First-principles data

According to r2SCAN+U, Co2Mn3Ti(PO4)6 [P1] has an average net Bader charge per Co atom of 1.52 e, an average net Bader charge per Mn atom of 2.04 e, an average net Bader charge per Ti atom of 2.49 e, an average net Bader charge per P atom of 3.90 e and an average net Bader charge per O atom of -1.46 e.
According to r2SCAN meta-GGA, tetragonal Cu1 Hf4 Mn1 [P4/mmm] has an average net Bader charge per Hf atom of 0.58 e, an average net Bader charge per Mn atom of -0.77 e and an average net Bader charge per Cu atom of -1.23 e.
According to r2SCAN meta-GGA, LaMnGa6 [P4/mmm] has an average net Bader charge per La atom of 1.42 e, an average net Bader charge per Mn atom of 0.19 e and an average net Bader charge per Ga atom of -0.27 e.
According to r2SCAN meta-GGA, monoclinic C1 S5 Zr5 [C2/m] has an average net Bader charge per Zr atom of 1.81 e, an average net Bader charge per C atom of -2.25 e and an average net Bader charge per S atom of -1.36 e.
At the r2SCAN+rVV10 level, defect chalcopyrite CdAl$_2$Te$_4$ shows an average net Bader charge per Cd atom of 0.59 e, an average net Bader charge per Al atom of 1.99 e and an average net Bader charge per Te atom of -1.14 e.
According to r2SCAN meta-GGA, Nb2Co3Ru3 [Pmmm] has an average net Bader charge per Nb atom of 1.25 e, an average net Bader charge per Co atom of -0.21 e and an average net Bader charge per Ru atom of -0.62 e.
According to r2SCAN meta-GGA, tetragonal Cu1 Pt9 Ta2 [P4/mmm] has an average net Bader charge per Ta atom of 1.87 e, an average net Bader charge per Pt atom of -0.46 e and an average net Bader charge per Cu atom of 0.41 e.
According to r2SCAN meta-GGA, Yb3Ga8 [Immm] has an average net Bader charge per Yb atom of 1.39 e and an average net Bader charge per Ga atom of -0.52 e.
At the r2SCAN meta-GGA level, orthorhombic Ca3 Pd4 Sb4 [Immm] shows an average net Bader charge per Ca atom of 1.40 e, an average net Bader charge per Pd atom of -0.58 e and an average net Bader charge per Sb atom of -0.47 e.
According to r2SCAN+rVV10, monoclinic C$_{14}$H$_{10}$O$_5$ [C2/c] has an average net Bader charge per C atom of 0.30 e, an average net Bader charge per H atom of 0.20 e and an average net Bader charge per O atom of -1.23 e.
According to r2SCAN+rVV10, Rb2BaTlAs2 [Pmc21] has an average net Bader charge per Rb atom of 0.70 e, an average net Bader charge per Ba atom of 1.30 e, an average net Bader charge per Tl atom of 0.00 e and an average net Bader charge per As atom of -1.36 e.
At the r2SCAN+U level, monoclinic Cr1 Li4 O6 Os1 [C2] shows an average net Bader charge per Li atom of 0.90 e, an average net Bader charge per Cr atom of 1.84 e, an average net Bader charge per Os atom of 2.24 e and an average net Bader charge per O atom of -1.28 e.
At the r2SCAN meta-GGA level, tetragonal Cr1 In3 Ni12 [P4/mmm] shows an average net Bader charge per Cr atom of 0.86 e, an average net Bader charge per Ni atom of -0.21 e and an average net Bader charge per In atom of 0.54 e.
According to r2SCAN meta-GGA, orthorhombic Al2 La1 Ni2 [Fddd] has an average net Bader charge per La atom of 1.42 e, an average net Bader charge per Ni atom of -1.89 e and an average net Bader charge per Al atom of 1.18 e.
According to r2SCAN+rVV10, La4BiNTe [Cmcm] has an average net Bader charge per La atom of 1.26 e, an average net Bader charge per Bi atom of -1.76 e, an average net Bader charge per N atom of -1.74 e and an average net Bader charge per Te atom of -1.55 e.
At the r2SCAN+rVV10 level, monoclinic Al1 Si2 Te6 [C2/c] shows an average net Bader charge per Al atom of 1.85 e, an average net Bader charge per Si atom of 0.90 e and an average net Bader charge per Te atom of -0.61 e.
According to r2SCAN meta-GGA, trigonal Ca1 La1 Pt2 Si2 [P$\bar{3}$m1] has an average net Bader charge per Ca atom of 1.46 e, an average net Bader charge per La atom of 1.64 e, an average net Bader charge per Pt atom of -1.92 e and an average net Bader charge per Si atom of 0.37 e.
According to r2SCAN+rVV10, orthorhombic Ni1 Sb5 Y10 [Pmc2$_1$] has an average net Bader charge per Y atom of 1.32 e, an average net Bader charge per Ni atom of -2.78 e and an average net Bader charge per Sb atom of -2.08 e.
At the r2SCAN+rVV10 level, cubic Ce4 Sb3 [I$\bar{4}$3d] shows an average net Bader charge per Ce atom of 1.28 e and an average net Bader charge per Sb atom of -1.71 e.
According to r2SCAN meta-GGA, monoclinic Ag6 Sc2 Y1 [C2/m] has an average net Bader charge per Y atom of 1.66 e, an average net Bader charge per Sc atom of 1.57 e and an average net Bader charge per Ag atom of -0.80 e.
At the r2SCAN meta-GGA level, orthorhombic Au2 Cu3 Ga1 [Cmmm] shows an average net Bader charge per Cu atom of 0.20 e, an average net Bader charge per Au atom of -0.45 e and an average net Bader charge per Ga atom of 0.31 e.
According to r2SCAN+rVV10, orthorhombic Zn(NH$_3$)CO$_3$ [Pna2$_1$] has an average net Bader charge per Zn atom of 1.33 e, an average net Bader charge per C atom of 2.37 e, an average net Bader charge per O atom of -1.29 e, an average net Bader charge per N atom of -1.21 e and an average net Bader charge per H atom of 0.45 e.
At the r2SCAN meta-GGA level, rhombohedral Ba1 La1 Pt2 [R$\bar{3}$m] shows an average net Bader charge per Ba atom of 1.24 e, an average net Bader charge per La atom of 1.60 e and an average net Bader charge per Pt atom of -1.42 e.
At the r2SCAN meta-GGA level, monoclinic Ba4 Ga2 O7 [P2$_1$/c] shows an average net Bader charge per Ba atom of 1.56 e, an average net Bader charge per Ga atom of 1.82 e and an average net Bader charge per O atom of -1.41 e.